We ran ωB97M-V//r2SCAN+rVV10 on GaMe3 adsorbed on Si(111), with one CH3 on each top Si atom (associative (non-dissociative) adsorption at 0.87 nm⁻²) (remark: not checked against measurements) and found that its adsorbate binding energy E$_b$ (more negative = stronger binding) is -0.47 eV.
We ran HSE06 on r2SCAN geometries on an O atom (bonded to 2 Ga and 1 Zn; 2.44 Å from the defect) at interstitial H (charge -1; as H on metal; nearest metals Ga at 1.7 Å, Zn at 1.8 Å, Ga at 2.2 Å, Ga at 2.6 Å and In at 3.5 Å) in amorphous In-Ga-Zn-O (In:Ga:Zn = 1:3:6) (remark: such values missed their lab check; a learned potential made the glass; usually not the lowest form at this charge; the sign means little, as η is near 1) and found that its oxygen-17 quadrupolar coupling C_Q is 4.58 MHz.
When the reaction C5H13O2Si* + H* → C3H8 + C2H6O2Si* at a full inhibitor layer of trimethoxy(propyl)silane (bound by Si(nPr)(OMe)3 + H* → SiC5H13O2* + CH4O; 2.5 per nm²) on non-crystalline HfO$_2$ with 6.7 surface OH groups per square nanometer (supercell area of 1.19 nm²) is calculated with rev-vdW-DF2//r2SCAN+rVV10 (remark: r2SCAN+rVV10 missed its lab check on layers' densities and losses; one patch of a glass that a learned potential made), the energy barrier to reaction is 2.09 eV, the reaction energy excluding product desorption is -0.23 eV, the reaction energy to the separated products is 0.11 eV and the desorption energy E$_{des}$ of the gas-phase product is 0.34 eV.
We ran r2SCAN-D4//PBE0-D3(BJ) on the gas-phase reaction SiF3(NH2) → SiF3 + NH2 (remark: not checked against measurements) and found that its bond-breaking enthalpy at 298 K is 469.4 kJ mol⁻¹.
We ran transition-state theory on optB88-vdW//r2SCAN+rVV10 on the reaction N-H* + Hf(NMe2)4 → N-Hf(NMe2)3* + HNMe2 (Hf(NMe2)4 = tetrakis(dimethylamido)hafnium) on a-Si$_3$N$_4$ with 4.3 NH$_2$/nm² and 4.3 NH/nm² (1.16 nm² surface unit cell, gas-phase pressure of 10 Pa) (remark: r2SCAN+rVV10 missed its lab check on sticking probabilities; crowded by its periodic images; includes a surface proton's move; its edge-sharing tetrahedra may be unusually reactive; one patch of a glass that a learned potential made; the slab has a lower form) and found that its log10(k_−1/s⁻¹) for the reverse step at 250 °C is 12.8.
When the gas-phase ion-pair formation e⁻ + TiOI2 → TiOI⁺ + I⁻ + e⁻ is calculated with B2GP-PLYP-D3(BJ)//ωB97X-D3(BJ) (remark: not checked against measurements), the thermochemical reaction threshold ΔE(0 K) is 8.02 eV.
When dissociative electron capture by gaseous CF$_2$Br to give CFBr + F⁻ is calculated with r2SCAN-D4//ωB97X-D3(BJ) (remark: not checked against measurements), the thermochemical reaction threshold ΔE(0 K) is 0.98 eV.
We ran LAK + Boltzmann transport with a constant mean free path on Y3Ni6Ga2 (Im-3m) (r2SCAN structure) (remark: the same calculation in r2SCAN missed its lab check) and found that its ordinary R$_H$ at 295 K (low-field limit, negative if electron-like) is -0.177 ×10⁻¹⁰ m³/C.
We ran r2SCAN + Landauer transport on the (11-26)[1-100] symmetric tilt grain boundary in hcp Ru (remark: this method missed its lab check; may not be converged) and found that its specific resistance is 0.575 fΩ m², its mean reflection coefficient for electrons is 50.3 % and its Landauer conductance per unit cross-sectional area is 0.8749 ×10¹⁵ S/m².
When orthorhombic LiLaGe$_2$ (Pnma) (r²SCAN meta-GGA geometry, axes labelled c, a, b from longest to shortest) is calculated with r2SCAN + spin-orbit coupling, the ⟨v$_F$⟩ is 3.93 ×10⁵ m/s.
When the (201) surface of NiSi (Pnma) (outer planes as cut: Si/Ni/Ni/Si at depths of 0.0/0.1/0.9/1.0 Å, axes: 5.2 × 3.4 × 5.6 Å) is calculated with optB88-vdW//rev-vdW-DF2 (remark: not checked against measurements), the vacuum work function is 5.12 eV. Measurements on NiSi (Pnma) find a work function of 4.7 eV.
When η-Nb$_3$Ni$_2$Si (structure optimized with r2SCAN) is calculated with r2SCAN + Boltzmann transport with a constant mean free path (remark: this method missed its lab check; may not be converged), the ordinary R$_H$ at 295 K (low-field limit, negative if electron-like) is -5.95 ×10⁻¹⁰ m³/C.
When the reaction Si-H + H2O → Si-OH + H2 of one molecule with one Si-H bond in silicon-rich hydrogenated amorphous silicon nitride (SiN:H) with 13% H (modelled as Si52N56H16) (at one 1.48 Å bond picked as typical, with the attacked Si bonded to 1 H and 3 N, and the leaving H to 1 Si, with the molecule beside it, before it reacts) is calculated with r2SCAN+rVV10 (remark: the glass is a bond-switching model), the Si–H distance (attacked atom to leaving atom) is 1.47 Å, the Si(attacked)–O(molecule) distance is 3.81 Å, the interatomic distance between the reacting molecule's O and the migrating H is 0.97 Å and the distance d between the departing hydrogen and the hydrogen being transferred is 2.62 Å.
When the H-transfer step from adsorbed CH$_2$CH to the Ir(111) surface, CH$_2$CH* → C$_2$H$_2$* + H* is calculated with rev-vdW-DF2, the breaking C-H bond distance at the TS is 1.37 Å, the TS imaginary mode frequency with a frozen slab (absolute value) is 474 cm-1, the q$_{Bader}$(ads) at the TS is -0.22 e and the ZPE difference between transition state and initial state is -0.11 eV.
We ran scalar-relativistic LDA on the P + Pd system (two neutral atoms in free space) (lowest state found, referenced to the free atoms) (remark: not checked against measurements) and found that its V(r = 2 Å) is -3.377 eV.
When the gas-phase reaction Sr(acnac)2 → Sr(acnac) + acnac (acnac: 4-methylamino-3-penten-2-onato) is calculated with CCSD(T)//PBE0-D3(BJ) (remark: not checked against measurements), the bond-breaking enthalpy at 298 K is 443.2 kJ mol⁻¹.
We ran DD-PBE0 on V_O in a-In-Ga-O (In:Ga = 1:2) (180-atom model no. 5, E$_F$ = E$_{CBM}$, chemical potential from ½O$_2$) (remark: a learned potential made the glass; not checked against measurements; the highest saddle's energy is only estimated) and found that its formation plus migration energy for long-range diffusion, from the lowest-energy site, charge state +2 is 4.53 eV.
When [Ni(H$_2$O)$_6$]²⁺ + CHO$_2$⁻ = [Ni(CHO$_2$)(H$_2$O)$_5$]⁺ + H$_2$O (aqueous) (ligand, in any protonation state: formate) is calculated with ωB97M-V/C-PCM//B3LYP-D4 with no outer waters (remark: the same calculation in ωB97M-V/SMD missed its lab check), the lg K for complex formation at 25 °C is 11.8.
We ran DFT-HSE06 on the nitrogen–hydrogen complex ($\mathrm{N_{O}}$–$\mathrm{H_{i}}$) in rutile germanium dioxide (charge +1, spin 1/2, about Cs symmetry, nucleus: Ge with 5 O at 1.87 to 1.89 Å and 1 N at 1.95 Å, 1.95 Å from the atom with the most spin) and found that its e²qQ/h of ⁷³Ge is -14.5 MHz, its η is 0.14, its net unpaired spin inside the atomic Voronoi polyhedron is -0.007 electrons, its spin-up minus spin-down s occupation in the atom's PAW sphere is -0.005 electrons and its PAW-sphere p spin population of the atom is -0.009 electrons.
We ran r2SCAN+rVV10 on HCl adsorbed on chlorinated rutile TiO2(110), with 2.6 terminal Cl and 2.6 bridging Cl per nm² (coverage 0.87 per nm², intact) and found that its total Bader charge summed over the adsorbate atoms, net of nuclear charge is -0.03 e and its adsorption-induced vacuum level shift is -0.04 eV.
When Ge–Si bond cleavage in GeH$_2$(SiH$_3$)-SiH$_3$ (a cluster model of SiGe) by H$_2$F$_3$⁻ in aqueous solution (adduct-free direct pathway, 1 M etchant, 3 added explicit waters) is calculated with ωB97M-V/SMD//B3LYP-D4 (remark: this method missed its lab check; ωB97M-V's barriers for Ge and SiGe are far above those from measured etch rates), the Gibbs free energy barrier at 25 °C (largest rise from the reactants or any preceding minimum) is 168.8 kJ mol⁻¹, the log10 of the Eyring rate constant per bond (s⁻¹) at 25 °C and 1 M etchant is -16.8 and the log10 of the bimolecular Eyring rate constant per bond (L mol⁻¹ s⁻¹, 25 °C, dilute limit) is -16.8.
When anatase TiO2 with 1 La for Ti and 1 F for O in 8 formula units (lowest arrangement found, stress-free, space group P1, the ideal anatase cell's axes a ≤ b) is calculated with DFT-PBEsol (remark: not checked against measurements; functionals give different space groups; includes local shifts around the defects), the mean Ti polar displacement ⟨u$_a$⟩ is 0.027 Å, the polar displacement parallel to b averaged over titanium sites is 0.009 Å and the c component of the average Ti polar displacement is 0.066 Å.
When the B + Hf system (two neutral atoms in free space) (lowest state found, referenced to the free atoms) is calculated with scalar-relativistic LDA (remark: not checked against measurements), the V(r = 0.15 Å) is 10609.4 eV, the V(r = 0.2 Å) is 5841.2 eV, the V(r = 0.25 Å) is 3537.2 eV, the V(r = 0.3 Å) is 2299.2 eV, the V(r = 0.35 Å) is 1557.7 eV and the V(r = 0.4 Å) is 1081.5 eV.
We ran DFT-r2SCAN on $\mathrm{Cu_{i}}$ migration in beta-gallium oxide (C2/m) (path: the lowest for long-range travel along one line, charge +1) (remark: not checked against measurements) and found that its lowest principal component of the activation elastic dipole tensor, transition state minus the orientation average of the ground state (positive if the crystal expands) is -1.0 eV, its ΔP$_2$ (ΔP$_1$ ≤ ΔP$_2$ ≤ ΔP$_3$), principal values of the saddle-point elastic dipole minus the orientation-averaged ground-state dipole, positive = expansive is -0.6 eV and its highest principal value of the activation elastic dipole tensor (saddle point minus orientation-averaged ground state, positive for expansion) is 0.2 eV.